DFT results

With RPBE//rev-vdW-DF2, we obtain for Rh(C2H5)Cl2(a) → RhCl2(a) + C2H5(a) on the rhodium (111) surface (remark: this method puts whole depositions too far uphill) a ΔE_rxn (species adsorbed separately) of -0.02 eV.
Calculations on the reaction IrCp(CO)2* + O* → IrCp(CO)* + CO2* on Ir(211) with harmonic transition-state theory on r2SCAN+rVV10//rev-vdW-DF2 (remark: the same calculation in rev-vdW-DF2 missed its lab check on barriers; a pose with a barely broken bond is lower; a lower path, on which other bonds change too, may exist; only an estimate, as no saddle converged) yield a log10 of the forward rate coefficient in s⁻¹ per surface site at 200 °C, for unit coverages of the reactants of -8.3, a log10 of the forward rate coefficient in s⁻¹ per surface site at 300 °C, for unit coverages of the reactants of -4.7 and a log10 of the forward rate coefficient in s⁻¹ per surface site at 400 °C, for unit coverages of the reactants of -2.1.
Calculations on a rocksalt-structured SrO/BaO superlattice with (111) interfaces ((m, n) = (1, 1) cation planes, relaxed to stress σ = 0, SG R-3m, pc axes a ≤ b ≤ c, single domain, T = 0 K, const. strain) with DFT (PBEsol) (remark: not checked against measurements) yield a mean zero-frequency dielectric permittivity ε(0) of 36.1, an out-of-plane static dielectric constant of 34.7, a static dielectric constant along a of 36.1, a static dielectric constant along b of 36.1 and a static permittivity εc of 36.1.
Calculations on the reaction Mo(N(CH3)2)2* → Mo(N(CH3)2)* + N(CH3)2* on Mo/N-terminated β-Mo2N(001) with optB88-vdW//rev-vdW-DF2 (remark: the same calculation in rev-vdW-DF2 missed its lab check; the saddle has no imaginary mode on a rigid slab; an earlier saddle may be higher) yield an activation energy from the adsorbed reactant of 1.17 eV.
Calculations on a coherently strained Nb film on bare TiC(100) with RPBE (remark: the same calculation in r2SCAN+rVV10 missed its lab check on wetting) yield a ΔEf (ML 1) per atom vs. unstrained bulk metal, negative for wetting of 0.55 eV, a film growth energy per atom for monolayer 2, referenced to the relaxed bulk metal of 0.25 eV, a film growth energy per atom for monolayer 3, referenced to the relaxed bulk metal of 0.14 eV, a γ(1 ML/substrate) − γ(bare substrate), with μ_metal = E_bulk of 0.94 J/m² and a binding energy per atom of the first monolayer relative to free atoms (positive = bound) of 5.84 eV.
Calculations on the third intermediate in the aqueous cleavage of the Si-O bond of Si(OH)3-OSi(OH)3 (a cluster model of SiO2) by water (helped by NH4⁺) (3 further explicit waters, etchant at 1 mol/L, associative path; at this point: adduct) with B3LYP-D4/C-PCM yield a Si–O_LG distance (LG: leaving group) of 2.062 Å.
With r2SCAN+rVV10, we obtain for tetragonal (P42/nmc) Hf0.5Zr0.5O2:Yb with Yb at a cation-site fraction of 6.25% and compensating V_O at an O-site fraction of 1.56% (zero stress, one Hf15Zr15Yb2O63 special quasirandom structure (SQS)) an Yb effective coordination number of 7.6, a mean bond distance of Yb to its bonded neighbours of 2.290 Å, a Hf effective coordination number of 6.6, a mean bond distance of Hf to its bonded neighbours of 2.138 Å, a Zr effective coordination number of 6.9 and a mean bond distance of Zr to its bonded neighbours of 2.162 Å.
With r2SCAN+rVV10, we obtain for Mo(CO)6 adsorbed on a full inhibitor layer of butylphosphonic acid (bound by BuPO3H2 → PC4H10O3* + ½ H2; 5.9 per nm²), less one molecule per cell, on bare Mo(110) surface (1.54 nm² surface unit cell) (remark: not checked against measurements; the reference layer relaxed to a lower form) an adsorption energy for molecular (undissociated) adsorption, negative if favourable of -0.44 eV.
Calculations on a neutral Li atom interacting with a neutral Cu atom in vacuum (lowest-energy state found, with respect to the isolated atoms) with scalar-relativistic LDA (remark: not checked against measurements) yield a two-body interaction energy at 0.3 Å separation of 727.7 eV, a two-body interaction energy at 0.35 Å separation of 492.4 eV, a two-body interaction energy at 0.4 Å separation of 347.2 eV, a two-body interaction energy at 0.45 Å separation of 253.1 eV, a two-body interaction energy at 0.5 Å separation of 188.7 eV and a two-body interaction energy at 0.6 Å separation of 108.0 eV.
Calculations on the V_Hf defect in monoclinic HfO2 (space group P21/c) (μ_tot(q = +1) = 1 μB, μ_tot(q = 0) = 0 μB) with DFT (r2SCAN) (remark: the same atoms are lower as another defect; such barriers missed their lab check, and real ones can be far lower) yield a height of the crossing point above the initial-state minimum in the configuration coordinate diagram, electron capture at q = +1 of 1.64 eV.
Calculations on an O atom (bonded to 1 In and 2 Ga; 3.13 Å from the defect) at interstitial H (charge -1; as H on metal; nearest metals Ga at 1.6 Å, Zn at 2.1 Å, Ga at 2.7 Å, Ga at 3.1 Å and Ga at 3.2 Å) in amorphous In-Ga-Zn oxide (In:Ga:Zn = 1:2:1) with DFT (r2SCAN) (remark: such values missed their lab check; a learned potential made the glass; usually not the lowest form at this charge; includes a lasting rearrangement of the glass) yield an oxygen-17 quadrupolar coupling C_Q of 4.75 MHz and a quadrupolar asymmetry of 0.16.
Calculations on the reaction CoH(PF3)4(g) + SiH3CH3(g) → CoSi(s) + 4 PF3(g) + 3/2 H2(g) + CH4(g) with ωB97M(2) with measured sublimation enthalpies and rev-vdW-DF2's formation energy of the solid (remark: the same calculation in ωB97M-V missed its lab check) yield a 298 K reaction enthalpy of 2.49 eV.
With hybrid DFT (HSE06), we obtain for P_C-V_Si in 4H-CSi (on the hexagonal site of Si and the quasi-cubic site of C, magnetic moment 0 μB at charge -1 and 1 μB at charge -2, metastable configuration at charge -2) (remark: the same atoms are lower as another defect; such barriers missed their lab check, and real ones can be far lower) a height of the crossing point above the initial-state minimum in the configuration coordinate diagram, electron capture at q = -1 of 0.00 eV, a Marcus electron-capture barrier, q = -1 of 0.00 eV and a Marcus-theory energy barrier to hole capture, initial charge -2 of 2.03 eV.
Calculations on Cu3 cluster adsorbed on the clean (-111) surface of monoclinic ZrO2 (adsorption only, no surface reaction) with rev-vdW-DF2 (remark: the same calculation in r2SCAN+rVV10 missed its lab check) yield an energy of the heaped or upright form less the flat-lying form of 0.28 eV.
With DFT (r2SCAN), we obtain for an In atom (bonded to 6 O; to 5 O without the defect; 3.96 Å from the defect) at an O vacancy (charge 0; the missing O was bonded to 1 In, 1 Ga and 2 Zn; nearest metals In at 1.4 Å, Zn at 1.8 Å, Zn at 2.6 Å, Ga at 3.0 Å and Ga at 3.6 Å) in amorphous In-Ga-Zn-O (In:Ga:Zn = 3:1:2) (remark: not checked against measurements; a learned potential made the glass; with the core hole its sign may differ) an initial-state In 1s binding energy relative to the average for indium in the defect-free film of 0.45 eV and a defect-induced initial-state shift in the In 1s binding energy of the same atom of 0.21 eV.
Calculations on a Zn atom (bonded to 6 O; to 4 O without the defect; 2.86 Å from the defect) at interstitial H (charge -1; as H on metal; nearest metals Ga at 1.5 Å, Zn at 2.5 Å, In at 2.6 Å, Zn at 2.9 Å and In at 3.3 Å) in amorphous InGaZnO4 quenched at 270 K/ps with DFT (r2SCAN) (remark: not checked against measurements; a learned potential made the glass; usually not the lowest form at this charge; without the cell's charged background, about 0.2 eV higher per unit of positive charge; with the core hole its sign may differ) yield an initial-state Zn 1s binding energy relative to the average for zinc in the defect-free film of -0.55 eV and a defect-induced initial-state shift in the Zn 1s binding energy of the same atom of -0.31 eV.
With r2SCAN+rVV10, we obtain for SiMe3F adsorbed on α-quartz SiO2(0001) with 9.7 geminal silanols per nm² (associative (non-dissociative) adsorption at 0.70 nm⁻²) (remark: this method missed its lab check) an energy of adsorption, negative when adsorption is favorable of -0.49 eV.
Calculations on an O atom (bonded to 3 In and 1 Ga; 3.67 Å from the defect) at interstitial H (charge +1; as a hydroxyl; nearest metals Ga at 2.3 Å, Ga at 2.4 Å, Ga at 2.5 Å, In at 3.1 Å and In at 3.2 Å) in amorphous oxide of In and Ga in the atomic ratio 1:5 with DFT (r2SCAN) (remark: such values missed their lab check; a learned potential made the glass) yield an oxygen-17 quadrupolar coupling C_Q of 2.32 MHz and a quadrupolar asymmetry of 0.37.
Calculations on C_Si-Pt_Si in diamond cubic Si (space group Fd-3m) (charge -1, spin 1/2, about Cs symmetry, nucleus: Si with 4 Si at 2.35 to 2.37 Å, 5.96 Å from the atom with the most spin, mean of 2 alike) with DD-PBE0 on HSE06 geometries (remark: the isotropic part lacks core polarization) yield an isotropic HFCC of ²⁹Si of -25.3 MHz and an anisotropic part b of the silicon-29 hyperfine interaction (where A∥ = a + 2b) of -2.05 MHz.
Calculations on the reaction O-H* + Hf(MeCp)2Me(OMe) → O-Hf(MeCp)2(OMe)* + CH4 (Hf(MeCp)2Me(OMe) = methoxo(methyl)bis(methylcyclopentadienyl)hafnium) on β-Si3N4(0001) with 6.0 OH and 6.0 NH per nm² (1.50 nm² cell) with ωB97M-V//r2SCAN+rVV10 (remark: not checked against measurements; the slab has a lower form) yield an energy change of reaction from isolated reactants to adsorbed products of -2.68 eV, a reaction energy including product desorption, relative to the separated reactants of -2.49 eV, an overall reaction energy, separated reactants to separated products (annealed surface) of -2.62 eV and a gaseous product desorption energy of 0.19 eV.
With r2SCAN+rVV10 + harmonic transition-state theory on rescaled rev-vdW-DF2 geometries and vibrations, we obtain for inward diffusion of N at the Si-terminated hexagonal MoSi2(10-11) surface (1.4 N/nm², most stable surface site → most stable subsurface site within the top 2.15 Å) (remark: not checked against measurements) a rate constant at 200 °C expressed as log₁₀(k/s⁻¹) of -0.8, a rate constant at 300 °C expressed as log₁₀(k/s⁻¹) of 1.6 and a rate constant at 400 °C expressed as log₁₀(k/s⁻¹) of 3.4.
Calculations on polar orthorhombic (Pca21) Hf0.5Zr0.5O2 with La on 6.25% of the cation sites and Ta on 6.25% of the cation sites ((001) thin film under 0% epitaxial strain, equal biaxial, one Hf14Zr14La2Ta2O64 SQS supercell, single-domain, Cartesian 1 along the longest lattice vector of the polar cell, 3 along +P with fluorite as the zero of polarization) with r2SCAN+rVV10 (remark: not checked against measurements) yield an e33 of -1.69 C/m², an e31 of -1.89 C/m², an e32 of -1.62 C/m², an e15 of -0.27 C/m² and an e24 of 0.72 C/m².
Calculations on monoclinic (P21/c) Hf0.5Zr0.5O2 with Ba on 3.12% of the cation sites and compensating vacancies on 1.56% of the O sites (stress-free, one quasi-random Zr16Hf15BaO63 cell) with DFT (PBEsol) (remark: not checked against measurements) yield a mean optical dielectric constant of 5.12.
With transition-state theory on optB88-vdW//r2SCAN+rVV10, we obtain for the reaction [C8H20NSi]* + Hf(NMe2)4 → NMe2* + [C8H20NSi]Hf(NMe2)3* (Hf(NMe2)4 = tetrakis(dimethylamido)hafnium) at a full inhibitor layer of butyl(dimethylamino)dimethylsilane (bound by SiMe2(nBu)(NMe2) → SiC8H20N* + ½ H2; 1.3 per nm²) on bare Cu(111) (1.48 nm² cell, gas at 10 Pa) (remark: not checked against measurements; from a constrained structure, not a true saddle; with estimated vibrations) a lg(k/s⁻¹) for the reaction starting from the adsorbed state, 250 °C of -10.8.